Mo4P3 (space group Pnma) / r2SCAN / Mo–P nearest-neighbor distance: 2.38 angstrom